{"compound": "MoCo2Ni", "space_group": "I4/mmm", "system": "neutral Mo vacancy, 32-atom cell", "method": "GGA-PBEsol", "average DOS within approximately ±0.4 eV of the Fermi level [states/eV per atom]": 1.226, "spin polarisation of the electronic states near the Fermi level [%]": -24.34, "total spin magnetic moment of the cell [μB]": 10.27, "maximum spin magnetic moment on a single atom [μB]": 0.929}
{"compound": "dittmarite-type KH2MnPO5", "system": "(100) face, 11.3 Å thick film", "method": "mTASK", "remark": "not the ground state", "net magnetization [μB per atom]": 0.5}
{"compound": "monoclinic Ba1 Ca1 Fe1 N2", "space_group": "C2/m, #12", "system": "(010) face, 4.9 Å thick film", "method": "HSE", "remark": "not the ground state", "maximum spin magnetic moment on a single atom [μB]": 2.292}
{"compound": "Al4PAs3", "space_group": "P3m1", "system": "(11-20) surface, 9.9 Å film", "method": "WC", "IP [eV]": 5.5}
{"compound": "orthorhombic Ag2 Br4 Li1 Rb1", "space_group": "I222, #23", "system": "neutral Ag monovacancy (V_Ag), supercell size: 32 atoms", "method": "r²SCAN", "average nearest-neighbor outward relaxation at the defect site [Å]": 0.240, "maximum atomic displacement in the host lattice [Å]": 0.430}
{"compound": "trigonal Cu2 P2 Sn1", "space_group": "P-3m1, #164", "system": "(10-11) face, 8.8 Å thick film", "method": "HISS", "workfunction [eV]": 4.7}
{"compound": "Hg3ZnS4", "space_group": "P-43m", "system": "neutral Hg vacancy, 32-atom cell, from the pure elements", "method": "GGA-PBEsol", "defect formation enthalpy ΔH_f [eV]": 2.4}
{"compound": "orthorhombic Ir1 Sn1 Y1", "space_group": "Pnma, #62", "system": "(001) face, 4.0 Å thick film", "method": "GGA-PBEsol", "workfunction [eV]": 3.2}
{"compound": "monoclinic Pt3 Se8 V1", "space_group": "P2/m, #10", "system": "neutral antisite Se on the Pt sublattice (Se_Pt) (site 2 of 3), 24-atom cell, μ_i = μ_i(pure element)", "method": "rVV10", "defect formation enthalpy ΔH_f [eV]": 1.7}
{"compound": "CuNi2TeO6", "space_group": "R3", "method": "GGA-PBEsol", "average DOS within approximately ±0.4 eV of the Fermi level [states/eV per atom]": 0.442, "spin polarisation of the electronic states near the Fermi level [%]": -56.71, "maximum spin magnetic moment on a single atom [μB]": 1.397}
{"compound": "Al2 Mg2 S2 Se3", "system": "sheet", "method": "r²SCAN", "electron affinity (EA) [eV]": 2.9}
{"compound": "tetragonal Au2 Rh1 Sc3", "space_group": "P4/mmm, #123", "system": "(101) face, 9.4 Å thick film", "method": "r2SCAN+SOC", "workfunction [eV]": 3.5}
{"compound": "tetragonal Ga3 N1 P2", "space_group": "I-4m2, #119", "method": "HSE", "strong-absorption onset (α = 10 μm⁻¹) [eV]": 2.686, "optical reflectivity at a wavelength of 589 nm [%]": 26.81, "real refractive index (589 nm)": 3.139, "extinction coefficient at 589 nm": 0.159, "real refractive index (193 nm)": 2.606, "extinction coefficient at 193 nm": 2.883}
{"compound": "Sr2LaLuF10", "space_group": "C2", "method": "GGA-PBEsol", "remark": "doubtful", "m_h* (harmonic average over directions) [m0]": 5.721}
{"compound": "ScTi2VO6", "space_group": "R3", "method": "GGA-PBEsol", "average DOS within approximately ±0.4 eV of the Fermi level [states/eV per atom]": 0.466, "spin polarisation of the electronic states near the Fermi level [%]": -9.73, "maximum spin magnetic moment on a single atom [μB]": 1.652}
{"compound": "tetragonal Ag5 Pd4", "space_group": "I4/mmm, #139", "method": "r2SCAN+D3(BJ)", "cell volume per atom [Å^3/atom]": 16}
{"compound": "monoclinic Au6 Hf2 Ru1", "space_group": "C2/m, #12", "system": "(100) face, 12.0 Å thick film", "method": "r2SCAN+SOC", "remark": "doubtful: it includes the strain energy of another functional's geometry", "surface formation energy [J m-2]": 1.4}
{"compound": "rhombohedral S3 Sr4", "space_group": "R-3m, #166", "system": "(10-11) face, 7.3 Å thick film", "method": "MS0", "remark": "doubtful", "average DOS within approximately ±0.2 eV of the Fermi level [states/eV per atom]": 0.408}
{"compound": "monoclinic S4 Sn1 Zr1", "space_group": "C2/m, #12", "system": "neutral S monovacancy (V_S) (next to 2 Sn and 1 Zr), 36-atom cell, μ_i = μ_i(pure element)", "method": "r2SCAN+D3(BJ)-ATM", "defect formation enthalpy ΔH_f [eV]": 2.8}
{"compound": "BaSr3La4N4Se4", "space_group": "P1", "method": "PET-OMat-S (machine-learned potential)", "Hill shear modulus [GPa]": 21.36, "isotropic Young's modulus in the Voigt–Reuss–Hill (VRH) scheme [GPa]": 54.52, "largest normal-mode wavenumber at the simulation cell's Brillouin-zone center [cm⁻¹]": 511.9, "E_mix (ref. BaLaNSe and SrLaNSe, both Pca21) [meV atom⁻¹]": 8.311, "Poisson's ratio (Voigt–Reuss–Hill average)": 0.276, "v_L (polycrystal) [km s⁻¹]": 3.772}
{"compound": "hexagonal Te1 Zn1", "space_group": "P6422, #181", "system": "S atom occupying a Te lattice site (S_Te), 1 out of 12", "method": "HSE12", "calculated width of the largest electronic gap close to E_F [eV]": 1.664, "calculated HOMO-LUMO energy gap ΔE_HL [eV]": 1.664, "experimental value": "undoped Te1 Zn1 (zinc blende, F-43m): band gap 2.25 eV"}
{"compound": "HfMoN2", "space_group": "P-6m2", "system": "W substituting for Hf, 25% W", "method": "r²SCAN", "average DOS within approximately ±0.4 eV of the Fermi level [states/eV per atom]": 0.419}
{"compound": "cubic Ga1 Rh1 Ti1 V1", "space_group": "F-43m, #216", "system": "(110) face, 8.6 Å thick film", "method": "MACE-MPA-0 (machine-learned potential)", "surface formation energy [J m-2]": 1.8}
{"compound": "tetragonal Cu1 O1 P1 Th1", "space_group": "P4/nmm, #129", "system": "(101) face, 10.5 Å thick film", "method": "HSE", "remark": "doubtful: it includes the strain energy of another functional's geometry", "surface formation energy [J m-2]": 1.4}